HSE06 hybrid DFT predicts that the Si self-interstitial (Si_i) in β-silicon nitride (charge state +1, total spin 1/2, approximate point group S6) has a total spin population on the N atoms of 0.28 electrons and a total spin population on the Si atoms of 0.72 electrons.